{"formula": "monoclinic AlMn2CuO6", "sg": "#12", "xc": "r2SCAN+U", "calculated bandgap [eV]": 0.84}
{"formula": "orthorhombic PtCdMgO4", "sg": "#74", "xc": "DFT-r2SCAN", "E_form [eV per atom]": -1.54}
{"formula": "cubic BiIn3Rh4", "sg": "#229", "case": "(110) facet", "xc": "RPBE", "hydrogen adsorption energy calculated with the RPBE functional [eV]": -0.18}
{"formula": "rhombohedral In7ScO12", "sg": "#146", "xc": "the study of doping limits (r2SCAN, against HSE06's band edges)", "n-type Fermi-level limit below E_C [eV]": -1.53}